Computed values

crystal & symmetry & system & functional & nearest-neighbor Rh-Se distance (charge state -1) [Å] & Rh dopant offset from the lattice site at q = -1 [Å] \\
\hline
Zn$_3$MgSe$_4$ & P$\bar{4}$3m & Rh substituting for Zn, chemically ordered alloy & DD-RSH-CAM & 2.52 & 0.29 \\